Calculated properties

Crystal  Space group  Case  Method  Remark  Equilibrium E<sub>a</sub> for Hf-vacancy-assisted diffusion from the ground-state site, Hf-rich [eV]  Equilibrium activation energy for diffusion by the N vacancy mechanism, relative to its most stable site (Hf-rich limit) [eV]  Equilibrium activation energy for diffusion by the Hf vacancy mechanism, relative to its most stable site (N-rich limit) [eV]  Equilibrium E<sub>a</sub> for N-vacancy-assisted diffusion from the ground-state site, N-rich [eV]
HfN  Fm-3m  dissolved Bi, rich limits set by the pure elements or spontaneous vacancies, ignoring other compounds  optB86b-vdW on r2SCAN geometries  the same calculation in r2SCAN missed its lab check  5.98  4.19  4.32  9.16